crystal & space group & case & functional & remark & result \\
\hline
zinc-blende gallium phosphide & - & point defect $\mathrm{Sn_{P}}$, charge-state-specific ground-state geometry & DD-r2SCAN & not checked against measurements & relaxation volume (charge 0) 15.5 Å³; slope of the formation energy with tensile biaxial strain in the (001) plane (charge 0) -100 meV/%; slope of the formation energy with tensile strain under uniaxial stress along [110] (charge 0, minimum over orientations) -71 meV/%; slope of the formation energy with tensile strain under uniaxial stress along [110] (charge 0, maximum over orientations) -27 meV/% \\
cubic scandia & Ia$\bar{3}$, no. 206 & point defect $\mathrm{Ni_{i}}$ & DD-RSH-CAM & a lower state may be missing; less sure for a partly filled d or f shell; a charge may not be stable; the carriers may be the host's own; the host's gap may be too wide; this method missed its lab check & transition level above valence band (+4/+3) 0.24 eV; transition level below conduction band (+4/+3) 7.03 eV \\
formation of 2 OH* from H$_{2}$O$_{2}$* on Ir(111) at a precoverage of 7.8 CO nm⁻² & - & 1.03 nm² surface supercell & harmonic transition-state theory on rev-vdW-DF2 & this method missed its lab check on clean surfaces' barriers; the layer rearranges into a higher form than its reference, and a lower one may exist & log10 of the forward rate constant in s⁻¹ (200 °C) 12.3; log10 of the forward rate constant in s⁻¹ (300 °C) 12.3; log10 of the forward rate constant in s⁻¹ (400 °C) 12.4; log10 of the backward rate constant in s⁻¹ (300 °C, per site at unit coverages) -6.5 \\
Zn interstitial in a-TaB$_{2}$ & - & starting positions at the largest voids, after relaxation, mean over sites & PBEsol on r2SCAN geometries & not checked against measurements; a learned potential made the glass & solution energy (against bulk Zn) 1.09 eV \\
molybdenum disulphide & - & struck Mo lattice atom, 2H polytype, bonded to 6 S, 150-atom supercell at 0 K, r2SCAN+rVV10 lattice, recoil along [-1 0.73 0.27 -0.02], 55° off a bond direction, passing 0.8 Å from the Mo atom 3.1 Å ahead & r2SCAN molecular dynamics & - & greatest kinetic energy of any other atom (after a recoil of 29.7 eV) 8.6 eV; greatest kinetic energy of any other atom (after a recoil of 35.7 eV) 10.6 eV; greatest kinetic energy of any other atom (after a recoil of 39.1 eV) 11.6 eV; greatest kinetic energy of any other atom (after a recoil of 42.8 eV) 12.6 eV \\
HfZrO4 & Pc & F on O's site next to La on Hf's site, polar orthorhombic phase, Hf and Zr in alternate (001) planes, charge +1, spin 1/2, on the O site with 1 Hf and 2 Zr at a mean 2.11 Å, about C1 symmetry, nucleus: Hf with 7 O at 2.02 to 2.27 Å, 2.1 Å from the atom with the most spin & DD-PBE0 on HSE06 geometries & a lower, rearranged state exists & net spin on the atom (in its Voronoi cell) -0.012 electrons \\
pristine (10$\bar{1}$0) surface of wurtzite ZnO & - & ordered monolayer of the phosphonic acid C11H25O3P (R-PO(OH)2 → RPO3H* + H*, R = undecyl, H* on a surface anion), surface density 2.39 molecules per nm², 2 in each cell & optB88-vdW on rev-vdW-DF2 geometries & this kind of calculation missed its lab check; such changes were mostly too negative; protons moved, so the layer isn't quite the equation's product & change in work function on coating (the step in the vacuum level, with no band bending) -0.14 eV \\
cleavage of SiH$_{3}$Cl* into SiH$_{2}$Cl* + H* on a CoSi$_{2}$(111) slab terminated by Si and pre-covered by 1.8 PF$_{3}$ per nm² & - & 1.12 nm² surface supercell & harmonic transition-state theory on RPBE//rev-vdW-DF2 & the saddle is mainly another motion than the bond's breaking; DFT didn't follow the whole path & log10 of the backward rate constant in s⁻¹ (300 °C, per site at unit coverages) 2.8 \\
amorphous GaZnO_x (Ga/Zn = 5/1) & - & O atom (bonded to 3 Ga; 3.66 Å from the defect) at an O vacancy (charge +2; the missing O was bonded to 2 Ga and 1 Zn; nearest metals Ga at 1.6 Å, Ga at 2.4 Å, Zn at 2.8 Å, Ga at 3.4 Å and Ga at 3.6 Å) & r2SCAN & such values missed their lab check; a learned potential made the glass & quadrupole coupling C_Q of ¹⁷O 4.82 MHz; field-gradient asymmetry η 0.39 \\
amorphous In-Ga-Zn oxide (In:Ga:Zn = 3:1:1) & - & In atom (bonded to 5 O; 2.89 Å from the defect) at an O vacancy holding one H (charge +1; as H on metal; the missing O was bonded to 3 In and 1 Zn; nearest metals In at 2.1 Å, In at 2.2 Å, Zn at 2.2 Å, In at 2.4 Å and Ga at 2.9 Å) & r2SCAN & not checked against measurements; a learned potential made the glass; without the cell's charged background, about 0.2 eV higher per unit of positive charge; with the core hole its sign may differ & initial-state In 1s binding-energy shift (relative to its element's mean in the defect-free film) 0.00 eV; initial-state In 1s binding-energy shift (relative to the same atom without the defect) 0.07 eV \\
a-Si$_{3}$N$_{4}$ with 4.3 NH$_{2}$ sites and 4.3 NH sites per nm² of surface & - & C atom (in C11H20O2; bonded to H and 2 C) of reacted 2,2,6,6-tetramethyl-3,5-heptanedione (enol) (inserted into a surface Si-N bond), adsorbate coverage of 0.43 per nm² & PBEsol ΔSCF on r2SCAN+rVV10 geometries & not checked against measurements; one small patch, and a learned potential made the glass; the surface is metastable, as it has a lower form; other products may be lower & core-level C 1s binding-energy shift (relative to C bonded to H and 2 C in gaseous Hthd) -1.75 eV \\
amorphous multicomponent oxide with In, Ga and Zn cations in a mole ratio of 3:2:1 & - & O atom (bonded to 3 In at 2.08 to 2.15 Å), sample 6, generated by quenching, no defect introduced & LAK on r2SCAN geometries & such values missed their lab check; a learned potential made the glass & quadrupole coupling C_Q of ¹⁷O 4.63 MHz \\
P-4m2 phase of InAlP$_{2}$ in which carbon substitutes for 12.5% of the indium atoms (1.4×10²¹ dopants per cm³) & - & ordered alloy, neutral dopant supercell, cell not relaxed after doping (undoped r2SCAN lattice), m site, no spin-orbit & TASK on r2SCAN geometries & not checked against measurements; another form is close in energy, and other methods may prefer it; the valence band edge is ill-defined & shift on doping of the fourth-lowest level into which the valence band edge splits (majority spin) 0.521 eV; spectral weight of the fourth-lowest level into which the valence band edge splits (majority spin) 22 % \\
H-saturated Si(100)-2×1 (two H per dimer, one on each Si) & - & band of the C-C stretch of CH2 bonded to C and Si (mixed with the rock of CH3 bonded to C; C-C stretch of CH3 bonded to C; one mode per cell) at the reacting site after the step Si-H* + Si(nPr)(OMe)3 → Si-Si(nPr)(OMe)2* + MeOH, 1.2 nm² supercell & rev-vdW-DF2 & the product may have lower forms & mean length of the stretching bonds 1.533 Å \\
extra B atom at an interstitial site near the amorphous Al$_{2}$O$_{3}$/amorphous InGaZn$_{4}$O$_{7}$ interface & - & 1.2 Å into the amorphous InGaZn4O7 from interface 1, bonded to 3 O at charge +3, bonded to 3 O at charge +1, Fermi level at the VBM of amorphous InGaZn4O7, against α-rhombohedral B & HISS & one site in one model; includes a wider rearrangement of the stack; not converged with the cell's size; not checked against measurements & formation energy (charge +1) -3.06 eV \\
SiO2 on the polar faces of Al0.25Ga0.75N & - & N atom (bonded to 1 Si at 1.78 Å, 1 Al at 1.99 Å and 2 Ga at 2.01 to 2.02 Å; bonded to the added Si; 1.3 Å into the Al0.25Ga0.75N from the interface at the metal face (0001) of Al0.25Ga0.75N) at a Ga dangling bond (backed by three N) with Si in place of the Ga (charge +1; spin moment 1 μB; 0.8 Å into the Al0.25Ga0.75N from the interface at the metal face (0001) of Al0.25Ga0.75N) in a stack & HSE06 & one small model of the interface & intrinsic-atomic-orbital (IAO) charge of N (ground state) -0.93 e \\
surface reaction RuF5(ads) + H(ads) → RuF4(ads) + HF(ads) on Ru(0001) bearing 11.8 preadsorbed H per nm² & - & in-plane cell area 1.02 nm² & RPBE//rev-vdW-DF2 & only an estimate, as no saddle converged; the clean surface's value is doubtful & energy of the transition state less that on the clean surface, both relative to the gas 1.83 eV \\
gas-phase dissociative ionization e⁻ + AlCl2(SMe) → AlCl2 + SMe⁺ (rearranged) + 2 e⁻ & - & - & PBE0-D3(BJ)//ωB97X-D3(BJ) & not checked against measurements & thermochemical threshold energy at 0 K 11.65 eV \\
O vacancy with added Cl near the amorphous Al$_{2}$O$_{3}$/amorphous SiO$_{2}$ interface & - & in the amorphous Al$_{2}$O$_{3}$, 0.6 Å away from interface 1 & HISS & one site in one model; a lower structure may be missing; not checked against measurements & binding energy (positive if bound) relative to a free Cl atom (Fermi level at the VBM of amorphous Al2O3) 0.27 eV; binding energy (positive if bound) relative to a free Cl atom (Fermi level at mid-gap of amorphous Al2O3) 3.52 eV \\
amorphous multicomponent oxide with In, Ga and Zn cations in a mole ratio of 2:1:1 & - & In atom (with a share of the trapped electrons; neighbours O at 2.20, 2.20, 2.25, 2.29 and 2.37 Å; nearest metal In at 2.78 Å; 3.38 Å from the defect) at interstitial H (charge -1; as a hydroxyl; nearest metals In at 2.4 Å, Ga at 2.5 Å, In at 2.8 Å, In at 2.8 Å and In at 3.2 Å) & r2SCAN ΔSCF & not checked against measurements; a learned potential made the glass; it may ionize in a larger cell; metals trap two of the electrons, and in HSE06 such forms are almost never as stable as charge +1; includes a lasting rearrangement of the glass; without the cell's charged background, about 0.2 eV higher per unit of positive charge & core-level In 3d binding-energy shift (relative to its element's mean in the defect-free film) -0.72 eV \\
H-terminated Si$_{0.5}$Ge$_{0.5}$(100)-(2×1), one H per dimer atom, with added O at 1.6 nm⁻² & - & recoil ejection of SiO2 from the surface, kick along the outward normal to the group SiO2 as a whole with ligands that it shared with its neighbours, which has 1 Si-Si, 1 Si-Ge and 2 O-Si bonds to the surface and whose Si lies 2.70 Å below the highest atom, 1.22 nm² cell at 0 K, one trajectory after a recoil of 13.35 eV, the departing fragment being the kicked atoms with any ligands that hung on them, less any that have broken away & r2SCAN molecular dynamics & - & kinetic energy of the departing fragment along the normal (at 8.24 fs) 11.14 eV; kinetic energy of the departing fragment along the normal (at 17.07 fs) 7.85 eV; kinetic energy of the departing fragment along the normal (at 28.91 fs) 4.94 eV; kinetic energy of the departing fragment along the normal (at 42.41 fs) 3.37 eV; kinetic energy of the departing fragment along the normal (at 58.91 fs) 2.37 eV; kinetic energy of the departing fragment along the normal (at 78.41 fs) 1.65 eV \\
Al$_{7}$BN$_{8}$ & Cm, no. 8 & point defect $\mathrm{Gd_{Al}}$, ordered alloy, Wyckoff position 4b coordinated by 4 N atoms at 1.90 Å on average, in the growth limit that minimizes the defect formation energy, with Gd and Al chemical potentials of -1.4 and -0.98 eV referenced to the pure elements & r2SCAN with HSE06 band edges & the host itself is unstable; the chemical potentials are unsure; not converged with the cell's size; the guest's 4f shell is frozen; not checked against measurements & formation energy with Fermi level at valence band top (charge +2) 0.78 eV; formation energy with Fermi level at valence band top (charge 0) 2.31 eV; formation energy with Fermi level at valence band top (charge -1) 6.67 eV; formation energy with Fermi level at valence band top (charge -2) 11.53 eV; formation energy with Fermi level at valence band top (charge -3) 17.27 eV; formation energy with Fermi level in mid gap 2.31 eV \\
amorphous InGaO_x (In/Ga = 2/1) & - & In atom (bonded to 5 O; 3.82 Å from the defect) at an O vacancy holding one H (charge +1; as H on metal; the missing O was bonded to 2 In and 1 Ga; nearest metals Ga at 1.9 Å, In at 2.1 Å, In at 2.2 Å, In at 3.4 Å and In at 3.6 Å) & r2SCAN & not checked against measurements; a learned potential made the glass; without the cell's charged background, about 0.2 eV higher per unit of positive charge; with the core hole its sign may differ & initial-state In 1s binding-energy shift (relative to its element's mean in the defect-free film) 0.07 eV; initial-state In 1s binding-energy shift (relative to the same atom without the defect) 0.06 eV \\
hexagonal La$_{2}$O$_{3}$ with a bare (0001) surface & - & O atom (in C5H7O2; bonded to C, and to 3 La of the surface) of reacted acetylacetone (enol) (split into C5H7O2 (on La) and H (on O)), adsorbate coverage of 0.83 per nm² & PBEsol ΔSCF on r2SCAN+rVV10 geometries & its lab check passed, but had no case like this; the substrate's O line converged slowly; other products may be lower; a little less sure, as it converged slowly & core-level O 1s binding-energy shift (relative to the substrate's own line) 2.77 eV \\
silicon carbodiimide nitride & Aea2, no. 41 & point defect $\mathrm{Rh_{Si}}$ & DD-RSH-CAM & less sure for a partly filled d or f shell & transition level above valence band (+1/0) 1.35 eV; transition level below conduction band (+1/0) 6.11 eV; transition level above valence band (0/-1) 2.68 eV; transition level below conduction band (0/-1) 4.78 eV; transition level above valence band (-1/-2) 4.15 eV; transition level below conduction band (-1/-2) 3.31 eV \\
α-gallium nitride & - & $\mathrm{Mn_{Ga}}$–$\mathrm{Mg_{Ga}}$ complex, charge 0, spin 3/2, about Cs symmetry, nucleus: Mg with 4 N at 2.02 to 2.12 Å, part of the defect, 3.18 Å from the atom with the most spin & r2SCAN on HSE06 geometries & the isotropic part lacks core polarization & isotropic ²⁵Mg hyperfine coupling a -0.74 MHz; axial ²⁵Mg hyperfine coupling b (A∥ = a + 2b) -0.14 MHz \\
Al diffusion along the Σ7 (321)[-111] symmetric tilt grain boundary in bcc Mo & - & - & RPBE & the same calculation in r2SCAN missed its lab check & migration barrier of the pair of substitutional Al and a vacancy on Mo sites (along [-111]) 1.28 eV; migration barrier of the pair of substitutional Al and a vacancy on Mo sites (along [1-45]) 1.82 eV; migration barrier of the Al interstitial or interstitialcy (along [-111]) 0.34 eV; migration barrier of the Al interstitial or interstitialcy (along [1-45]) 3.01 eV \\
one additional Ge atom in an sp²-bonded amorphous BN network & - & mean over the most stable site of each cell & r2SCAN+rVV10 on r2SCAN geometries & not checked against measurements; the glass is a bond-switching model; the guest binds to a flaw of the glass in some cells & transition level above valence band (+2/0) 0.57 eV \\
α-cristobalite SiO$_{2}$(101) surface with 4.9 single silanols/nm² & - & etch step (*O)HfF3 + H2O(g) → *OH + HfF3(OH)(g) (H2O breaking the last Hf-O back bond; once the site has reacted with 2 HF; Hf in place of the reacting Si atom; the site also has a dative bond to *OH), 1.63 nm² supercell & r2SCAN+rVV10 & the reference surface relaxed to a lower form & length of the new O-H bond in the product 0.98 Å \\
titanium disilicide & Fddd, no. 70 & random substitution of titanium by palladium, 2.9 defects per 100 lattice sites, i.e. 9% of the Ti sublattice & PBEsol & - & density 4.38 g/cm³; volume change from the perfect crystal with as many sites (uncertain by 0.5 points or more) 0.0 % \\
sphalerite-type cadmium telluride & - & $\mathrm{Na_{Cd}}$–$\mathrm{Cl_{Te}}$ complex, 0 charge state, C_3v configuration & r2SCAN & the cell may be too small & bond length Cl-Na (at the defect, 64-site cell, one k-point) 2.691 Å; net spin moment 0 μB \\
Li at an Ta site in a-Cu$_{50}$Ta$_{50}$ & - & averaged over sites & PBEsol on r2SCAN geometries & not checked against measurements; a learned potential made the glass; only 2 sites gave a value & substitution energy (against bulk Li and bulk Ta) 0.97 eV \\